DFT results

According to DD-PBE0 on HSE06 geometries, Al on Si's site in Si2N2O (Cmc21) (charge 0, spin 1/2, about C1 symmetry, nucleus: O with 2 Si at 1.61 to 1.64 Å, 2.72 Å from the atom with the most spin) has a ¹⁷O hyperfine coupling (Axx + Ayy + Azz)/3 of -4.42 MHz, an anisotropic part b of the ¹⁷O hyperfine interaction (A∥ = a_iso + 2b) of -4.88 MHz, a ¹⁷O nuclear quadrupole coupling e²Qq/h of -5.44 MHz and a Voronoi spin population of the atom of 0.025 electrons.
At the r2SCAN on r2SCAN+rVV10 geometries level, a surface Zr atom (bonded to 6 O, and to F of the adsorbate; 0.8 Å below the adsorbate-free surface's top heavy atom; one of 2 alike) beside reacted hexafluorobutadiene (split into C4F4 (on O and Zr) and 2 × F (on Zr)) on pristine monoclinic ZrO2(-111) (coverage 0.75 × 10¹⁴ cm⁻²) (remark: other products may be lower) shows a Q_Bader of Zr (ground state) of 2.70 e, a Bader charge on Zr in the core-hole state, including the charge of the hole of 2.77 e and a difference between the highest and lowest initial-state Zr 3d5/2 shifts of like atoms of 0.24 eV.
At the transition-state theory with Eckart tunneling on r2SCAN-D4//ωB97X-D3(BJ) level, the abstraction reaction SiCl4 + H → SiCl3 + HCl in the gas phase shows a common logarithm of the high-pressure limiting rate coefficient in cm³ molecule⁻¹ s⁻¹ at 100 °C of -17.1, a common logarithm of the high-pressure limiting rate coefficient in cm³ molecule⁻¹ s⁻¹ at 200 °C of -15.6, a common logarithm of the high-pressure limiting rate coefficient in cm³ molecule⁻¹ s⁻¹ at 300 °C of -14.6 and a common logarithm of the high-pressure limiting rate coefficient in cm³ molecule⁻¹ s⁻¹ at 400 °C of -13.9.
According to ωB97X-D3(BJ), gas-phase protolytic ligand exchange between AlF3 and (CH3)2NNH2 forming Al(CH3N(CH3)NH)F2 and HF has a reaction entropy change ΔS at 298 K and a pressure of 1 bar of -19.9 J/(mol K) and a zero-point energy correction to the reaction enthalpy of -8.8 kJ/mol.